{"compound": "ordered Al0.5Ga0.5N", "space_group": "P3m1, No. 156", "method": "HSE06 hybrid DFT", "calculated band gap [eV]": 3.51}
{"compound": "KYHfTiO6", "space_group": "F-43m, No. 216", "method": "HSE06 hybrid DFT", "calculated band gap [eV]": 3.79}